DFT results

According to DFT (r2SCAN), Rh₃Cu₅ (space group R-3m, #166) has an interband contribution to ε_2 at 3 eV of 11 and an interband contribution to ε_2 at 5 eV of 4.9. According to DFT (r2SCAN), YMnCoP₂ (space group I-4m2, #119) has an interband contribution to ε_2 at 3 eV of 9.7 and an interband contribution to ε_2 at 5 eV of 11. According to DFT (r2SCAN), Sc₂PdPt (space group Fm-3m, #225) has an interband contribution to ε_2 at 3 eV of 3.5 and an interband contribution to ε_2 at 5 eV of 17. According to DFT (r2SCAN), Sr₂Rh₅B₂ (space group R-3m, #166) has an interband contribution to ε_2 at 3 eV of 10 and an interband contribution to ε_2 at 5 eV of 7.4. According to DFT (r2SCAN), Ti10NiSnSb4 (space group I422) has an interband contribution to ε_2 at 0.5 eV of 73, an interband contribution to ε_2 at 0.75 eV of 50, an interband contribution to ε_2 at 1 eV of 37, an interband contribution to ε_2 at 1.25 eV of 31, an interband contribution to ε_2 at 1.5 eV of 19 and an interband contribution to ε_2 at 2 eV of 14. According to DFT (r2SCAN), HfNi4B4 (space group P42/nmc) has an interband contribution to ε_2 at 3 eV of 9.8 and an interband contribution to ε_2 at 5 eV of 9.7. At the DFT (r2SCAN) level, Y₃Mg₃Cu₂Ag (space group P-62m, #189) shows an interband contribution to ε_2 at 0.5 eV of 104, an interband contribution to ε_2 at 0.75 eV of 44, an interband contribution to ε_2 at 1 eV of 26, an interband contribution to ε_2 at 1.25 eV of 19, an interband contribution to ε_2 at 1.5 eV of 19 and an interband contribution to ε_2 at 2 eV of 17. According to DFT (r2SCAN), ScMnCoC₂ (space group I-4m2, #119) has an interband contribution to ε_2 at 3 eV of 10 and an interband contribution to ε_2 at 5 eV of 13. According to DFT (r2SCAN), Sc3Ru2RhAl3 (space group P-62m) has an interband contribution to ε_2 at 0.5 eV of 84, an interband contribution to ε_2 at 0.75 eV of 64, an interband contribution to ε_2 at 1 eV of 62, an interband contribution to ε_2 at 1.25 eV of 41, an interband contribution to ε_2 at 1.5 eV of 22 and an interband contribution to ε_2 at 2 eV of 30. According to DFT (r2SCAN), BaMgPt₂Ga (space group I-4m2, #119) has an interband contribution to ε_2 at 3 eV of 9.6 and an interband contribution to ε_2 at 5 eV of 4.7. At the r²SCAN+rVV10 level, In₂SnBi (space group P4/mmm, #123) shows an interband contribution to ε_2 at 0.5 eV of 99, an interband contribution to ε_2 at 0.75 eV of 46, an interband contribution to ε_2 at 1 eV of 42, an interband contribution to ε_2 at 1.25 eV of 37, an interband contribution to ε_2 at 1.5 eV of 36 and an interband contribution to ε_2 at 2 eV of 27. According to DFT (r2SCAN), Ca₃Si₂N₂ (space group P2₁/m, #11) has an interband contribution to ε_2 at 0.5 eV of 4.1, an interband contribution to ε_2 at 0.75 eV of 1.5, an interband contribution to ε_2 at 1 eV of 1.2, an interband contribution to ε_2 at 1.25 eV of 1.4, an interband contribution to ε_2 at 1.5 eV of 1.8 and an interband contribution to ε_2 at 2 eV of 3.8.